Simulation summary

Ti<sub>4</sub>Ni<sub>5</sub>Ag<sub>3</sub>Al<sub>4</sub> [#215]
functional: LDA
remark: doubtful: it includes the strain energy of another functional's geometry
E<sub>mix</sub> (ref. TiAg<sub>2</sub>Al and TiNi<sub>2</sub>Al, both Fm-3m): 59.06 meV atom⁻¹